[DFT-r2SCAN] ScZn3 (Cmcm): unscreened plasma frequency = 4.45 eV, square root of the mean-square Fermi velocity = 5.46 ×10⁵ m/s, interconnect figure of merit ρλ = 14.2 ×10⁻¹⁶ Ω m², lowest plasma frequency ω_p = 3.86 eV, plasma frequency along the direction where it is highest = 4.97 eV, resistivity × MFP along the best axis = 11.5 ×10⁻¹⁶ Ω m²